Simulation summary

- YMgAg in P6̄2m, #189, cell and coordinates from the r²SCAN meta-GGA: r2SCAN + Boltzmann transport with a constant relaxation time (remark: this method missed its lab check on Hall coefficients for a constant mean free path; so anisotropic that a polycrystal's value can lie far from the mean) 295 K ordinary Hall coeff. (low field, B along a, − for electrons, + for holes) 3.88 ×10⁻¹⁰ m³/C, low-field ordinary R_H (295 K, H ∥ c) 7.55 ×10⁻¹⁰ m³/C, direction-averaged ordinary low-field Hall coefficient R_H at 295 K (negative for electrons) 5.11 ×10⁻¹⁰ m³/C
- B4-type GaN with 41.7% of its cation sites occupied by Sc, columnar dopant ordering along the c axis, stress-free conditions, Ga₂₈Sc₂₀N₄₈ computational cell, 48 formula units reversing polarization by the lowest-barrier unconstrained path located: HSE06 on r2SCAN+rVV10 geometries theoretical band gap E_g (at the transition state) 3.43 eV
- dimerized 2×1 (100) surface of Si₀.₅Ge₀.₅ with one hydrogen atom chemisorbed on each dimer atom, band of the rock of CH3 bonded to Si (the highest in wavenumber of 3 such; 3 modes per cell) at the reacting site after the step Si-H* + SiMe3(NMe2) → Si-SiMe3* + HNMe2, computational cell 1.2 nm² in area: PBEsol (remark: one random arrangement of the alloy; the product may have lower forms) harmonic vibrational frequency (intensity-weighted average) 817 cm⁻¹
- polar orthorhombic (Pca21) ZrO2 with Y on 6.25% of the cation sites and F on 3.12% of the anion sites, stress-free, one quasi-random Zr30Y2O62F2 cell, uniform polarization reversal with the polar and spacer layers swapping roles: r2SCAN+rVV10 saddle-point volume per cation site 34.46 Å^3, theoretical band gap E_g (at the transition state) 4.58 eV
- cleavage of the Ge–O bond by aqueous H₂PO₄⁻ in the Ge(OH)₃-OGe(OH)₃ cluster model of GeO₂, 3 additional explicit H₂O, etchant at 1 mol L⁻¹, associative reaction path: ωB97M-V/C-PCM//B3LYP-D4 (remark: this method missed its lab check) effective activation Gibbs energy at 25 °C (maximum rise above the lowest preceding minimum, reactants included) 45.3 kJ/mol, log10 of the pseudo-first-order Eyring rate constant per bond in s⁻¹ at 25 °C and 1 mol/L etchant 4.9
- RuCp2/Ni(111) (clean surface), molecularly adsorbed at 1.20 per nm²: r2SCAN+rVV10 (remark: at best metastable, as a reacted form is lower in r2SCAN+rVV10) net charge of the adsorbed species by Bader partitioning 0.03 e, work function change upon adsorption -1.34 eV, modulus of the adsorbate's Hirshfeld-projected spin magnetic moment 0.04 Bohr magnetons
- Ti(NMe2)4 adsorbed on Mo(110), with half a layer of O in threefold hollows (2×1), molecularly adsorbed at 0.89 per nm²: vdW-DF2 (remark: not checked against measurements; at best metastable, as a reacted form is lower in r2SCAN+rVV10) E_slab+ads − E_slab − E_ads,free -1.12 eV
- formation of the [BF(OH)₃]⁻ anion by H⁺ release from aqueous [BF(OH)₂(H₂O)]: r2SCAN-D4/SMD//B3LYP-D4 with 12 explicit outer waters (remark: the same calculation in ωB97M-V/SMD missed its lab check; the method's mean absolute error on like measurements is 2.6 log units) −log₁₀ K_a (T = 25 °C) 2.4
- La+Nb co-substituted HfO₂ with the tetragonal P42/nmc structure (cation-site fractions: 12.5% La, 12.5% Nb), fully relaxed Hf₂₄La₄Nb₄O₆₄ supercell, one special quasi-random structure: r2SCAN (remark: not checked against measurements; the tetragonal cell has distorted in this method) shortest edge length of the pseudo-cubic unit cell 5.140 Å, intermediate pseudocubic lattice constant 5.159 Å, largest pseudocubic lattice parameter 5.298 Å
- N-doped amorphous Ga-Zn-O (one N_O, Ga:Zn = 1:1), O site originally coordinated by two Ga at 1.83 and 1.88 Å and one Zn at 1.99 Å: HISS (remark: a learned potential made the glass; not checked against measurements, and a related check on crystals missed; a single hole may be bound too weakly; one site in one model) effective Hubbard correlation energy U of the defect 0.68 eV
- diamond cubic Si in Fd3̄m, #227, complex of a Zn substitutional and an interstitial H atom (Zn_{Si}–Hᵢ), total magnetic moment 1 μB for q = 0 and 0 μB for q = -1: HISS (remark: this method missed its lab check) E(0/−1) - E_VBM 0.41 eV, E_CBM - E(0/−1) 1.02 eV
- aqueous C3H2O4²⁻, singlet; ligand, in any protonation state: malonate: B3LYP-D4/C-PCM with no outer waters maximum harmonic frequency ω_max 3112 cm⁻¹